We ran DFT (PBEsol) on a neutral C monovacancy (VC) (4-fold site) in Ga4C3 (space group R-3m, #166) (28 atoms per supercell) and found that its calculated gap between filled and empty levels is 0.062 eV.
We ran DFT (r2SCAN) on the (110) surface of Ca3CdO4 (space group P4/mmm) (7.1 Å film) (remark: doubtful: it includes the strain energy of another functional's geometry) and found that its surface energy is 0.76 J/m2.